Simulation summary

Task: estimate the LC-ωPBE-D3(BJ)/SMD//B3LYP-D4 result for the aqueous-phase oxidation of Ga(OH)2(H2O)-PH2 (a model cluster for GaP) with H2O2 at the Ga-P bond (microsolvated with 1 extra H2O, 1 mol·L⁻¹ etchant, oxidation in several steps) (remark: this method missed its lab check; the change with temperature is unreliable; B3LYP-D4 and ωB97M-V disagree, so the saddle may be misplaced; the metal has fewer neighbors than in many solids, so may react far more easily than its film; the metal may hold too few waters; ωB97M-V's barriers on metals are below measured ones).
Answer: log10 of the Eyring rate constant per bond (s⁻¹) at 80 °C and 1 M etchant -6.5